First-principles data

GaAlInB2N5 (space group #8); PBEsol; speed of sound (shear waves, polycrystal): 4.864 km/s; Debye temperature from elastic constants: 763.4 K